DFT results

* a-Si₀.₅₈Al₀.₃₁Zr₀.₁₁O₁.₈₄₅: r2SCAN with HSE06's shift (remark: a learned potential made the glass) computed optical gap E_opt from Tauc extrapolation 5.60 eV, n at 633 nm 1.602
* a-Si₀.₅₇Ba₀.₁₈B₀.₁₃Y₀.₁₂O₁.₆₉₅: r2SCAN with HSE06's shift (remark: a learned potential made the glass) computed optical gap E_opt from Tauc extrapolation 6.73 eV, n at 633 nm 1.609
* a-Ge₁₆Se₁₆Te₆₈: r2SCAN meta-GGA (remark: a learned potential made the glass) zero-frequency dielectric constant 25.1
* a-In₀.₆₁Sn₀.₁₇Zn₀.₁₄Ge₀.₀₈O₁.₅₅₅: r2SCAN+rVV10 (remark: a learned potential made the glass) density 6.534 g/cm³, Young's modulus 98.8 GPa, mean cation coordination number 5.44, average distance between bonded atoms 2.107 Å, energy of formation ΔEf -1.75 eV per atom
* amorphous Hf43Al31Ta26 oxide: r2SCAN+rVV10 (remark: a learned potential made the glass) density 7.436 g/cm³, Young's modulus 137 GPa, mean cation coordination number 5.70, average distance between bonded atoms 2.000 Å, energy of formation ΔEf -3.37 eV per atom
* Nb₂₅Ni₆₁Si₁₄ metallic glass: r2SCAN meta-GGA (remark: a learned potential made the glass) density 8.321 g/cm³, average coordination number Z 12.1, average distance between bonded atoms 2.604 Å, energy of formation ΔEf -0.275 eV per atom
* amorphous Si78B22 oxynitride with 21% N: r2SCAN with HSE06's shift (remark: a learned potential made the glass) computed optical gap E_opt from Tauc extrapolation 5.44 eV, n at 633 nm 1.581
* amorphous Zr67W33 oxide: r2SCAN+rVV10 (remark: a learned potential made the glass) density 5.805 g/cm³, Young's modulus 94.9 GPa, mean cation coordination number 6.03, average distance between bonded atoms 2.050 Å, energy of formation ΔEf -3.09 eV per atom
* a-In₅Sb₁₅Se₈₀: r2SCAN+rVV10 (remark: a learned potential made the glass) density 4.770 g/cm³, Young's modulus 16.4 GPa, average distance between bonded atoms 2.546 Å, energy of formation ΔEf -0.0738 eV per atom
* a-Si₀.₃₄Ge₀.₂₉Al₀.₂₈P₀.₀₉O₁.₉₀₅: r2SCAN with HSE06's shift (remark: a learned potential made the glass) computed optical gap E_opt from Tauc extrapolation 5.51 eV, n at 633 nm 1.542
* a-Ge₁₄Sn₁₅Te₇₁: r2SCAN with HSE06's shift (remark: a learned potential made the glass) n at 1550 nm 4.774
* a-Si₀.₅₃Y₀.₃La₀.₁₇O₁.₇₆₅: r2SCAN meta-GGA (remark: a learned potential made the glass) zero-frequency dielectric constant 11.4
* amorphous B50Zn39Ti11 oxide: r2SCAN+rVV10 (remark: a learned potential made the glass) density 3.673 g/cm³, Young's modulus 71.7 GPa, mean cation coordination number 3.90, average distance between bonded atoms 1.737 Å, energy of formation ΔEf -2.31 eV per atom
* amorphous As40Sb23Se37: r2SCAN with HSE06's shift (remark: a learned potential made the glass; this method failed a lab check: Tauc gap, between like materials) computed optical gap E_opt from Tauc extrapolation 0.958 eV
* B₁₉Fe₇₃Ta₈ metallic glass: r2SCAN meta-GGA (remark: a learned potential made the glass) density 8.580 g/cm³, average coordination number Z 12.3, average distance between bonded atoms 2.519 Å, energy of formation ΔEf 0.0269 eV per atom
* a-Hf₀.₆₂Sr₀.₃₈O₁.₆₂: r2SCAN+rVV10 (remark: a learned potential made the glass) density 7.380 g/cm³, Young's modulus 97.0 GPa, mean cation coordination number 6.32, average distance between bonded atoms 2.289 Å, energy of formation ΔEf -3.59 eV per atom